Simulation summary

At the r²SCAN level, Y3PS2 [P-3m1] shows an electronic density of states near the Fermi level (within about 0.2 eV) of 0.358 states/eV per atom.
At the PBEsol level, CsRbOsO4 [I-4] shows a B_0 of 15 GPa.
According to PBEsol, Bi substituting for Sb in LaYSbTe [R3m] (1 in 7) has an electronic density of states near the Fermi level (within about 0.4 eV) of 0.446 states/eV per atom.
At the HSE12s level, the (0001) surface of Ag2ZrCl6 [R-3] (17.5 Å film) shows a valence band maximum below the vacuum level of 8.35 eV.
At the PBEsol level, a (010)-oriented film of FeCo5 (thickness ~10 Å, Pt replacing the outermost Co atoms) shows an E_vac − E_F of 5.37 eV.
According to MS2, Cs2AgBiI6 [Fm-3m] (remark: doubtful: it includes the strain energy of another functional's geometry) has an E_f of -1.01 eV per atom.
At the r2SCAN+rVV10 level, InAl2AsSb2 [Imm2] (remark: doubtful) shows an effective mass of electrons of 0.09 mₑ.
According to rMS-RPBEl, a germanium-for-sulfur substitution in PtS (platinous sulfide) [P42/m] (1 out of 16) (remark: doubtful: it includes the strain energy of another functional's geometry) has a substitution energy E_sub of 1.22 eV.
According to HSE06, Cd8SeSTe6 [Pm] has a calculated band gap E_g of 1.20 eV.
At the HSE06 level, Au2In6Sn [P-3m1] (remark: doubtful) shows an electronic density of states near the Fermi level (within about 0.4 eV) of 0.273 states/eV per atom.
According to HSE06, Cl substituting for Se (site 1 of 6) in MgCd2Se3 [P1] (1 in 12) has a calculated largest eigenvalue gap in the neighborhood of the Fermi level of 1.725 eV and a calculated energy gap between occupied and unoccupied states of 0.000 eV.
According to HSE06, Sc6GeTe4S [C2/m] has a calculated band gap E_g of 0.00 eV.